{"formula": "monoclinic HfO2", "case": "scandium–tungsten complex (Sc_Hf–W_Hf), charge 0, spin 1/2, about C1 symmetry, nucleus: Sc with 7 O at 2.05 to 2.31 Å, part of the defect, 3.26 Å from the atom with the most spin", "xc": "HSE", "Voronoi atomic spin population ρ [electrons]": 0.002, "s contribution to the site's PAW-sphere spin magnetisation [electrons]": 0.001, "integrated p spin density inside the atomic PAW sphere [electrons]": 0.001, "d-projected spin magnetization within the atom's PAW sphere [electrons]": 0.001}
{"formula": "4H-SiC", "case": "boron–sulfur complex (B_Si–S_C), 4H polytype, charge 0, spin 1/2, on the hexagonal site of C and the hexagonal site of Si, about Cs symmetry, nucleus: Si with 4 C at 1.88 to 1.89 Å, 5.65 Å from the atom with the most spin", "xc": "HSE", "remark": "the cell is far too small for this state; sensitive to the k-mesh", "Voronoi atomic spin population ρ [electrons]": 0.013, "s contribution to the site's PAW-sphere spin magnetisation [electrons]": 0.003, "integrated p spin density inside the atomic PAW sphere [electrons]": 0.002, "d-projected spin magnetization within the atom's PAW sphere [electrons]": 0.001}